Simulation summary

monoclinic Li₃Fe(CO₃)(PO₄) (P2₁/m) by HSE => calculated lowest direct bandgap 4.22 eV
cubic BaSr₃O₄ (Pm3̄m) by r²SCAN => pressure coefficient of the band gap dE_g/dP -34.1 meV/GPa, calculated band gap volume deformation potential 2.98 eV, calculated direct band gap deformation potential ∂Eg,dir/∂ln V 2.98 eV, bulk modulus under hydrostatic loading 87.6 GPa
tetragonal IrPd₄Zn₅ (P4/mmm) by r²SCAN => iridium 5d density of states at the Fermi energy per eV per iridium atom 0.25, palladium 4d density of states at the Fermi energy per eV per palladium atom 0.17, zinc 3d density of states at the Fermi energy per eV per zinc atom 0.008
monoclinic Na₄LiOsO₆ (C2/m) by HSE => magnitude of the largest Os magnetic moment within atomic spheres 0.42 μB